Calculated properties

| Formula | Space group | System | Method | Remark | Result |
|---|---|---|---|---|---|
| BaPb4S5 | Immm | - | SOGGA | doubtful | hole effective mass (harmonic mean over directions) 0.259 m_e |
| Hf2Ir2CoNiAl2 | No. 115 | uniaxial strain ∥ [100]: +2% | mBEEF | - | net magnetization 0.17 μB/atom |
| Fe4PtPd2Ni3 | No. 99 | - | HSE06 | - | E_f -0.24 eV per atom |
| WPt4Cu3 | No. 139 | - | rev-vdW-DF2 | - | density of states within about 0.2 eV of the Fermi energy 0.540 states/eV per atom |